Computed values

MS2 predicts that CeCs2I5Br (space group Cm) (remark: doubtful: it includes the strain energy of another functional's geometry) has an energy of mixing from Cs2CeBr6 and Cs2CeI6 in the P-3m1 structure of 2.149 meV/atom.